Simulation summary

compound, space group, case, functional, remark, result
AlGa2InSb4, #40, -, r²SCAN, doubtful: the gap is so narrow that the bands may be inverted, hole mass (harmonic mean over directions) 0.077 m_e
Pb5S3Te3Zn, #156, keeping the Pb5CdS3Te3 lattice, HSE06, -, calculated band gap 1.08 eV
Ru2Y3Zn4, #12, +2% (001) biaxial strain, PBEsol, -, volume 19.0 Å³ per atom
As2Cd, #98, +2% (110) biaxial strain, PBEsol, -, onset of strong absorption (10 per μm) 1.483 eV; reflectance at 589 nm 51.03 %; refractive index at 589 nm 5.185; extinction coefficient at 589 nm 2.026; refractive index at 193 nm 1.085; extinction coefficient at 193 nm 2.225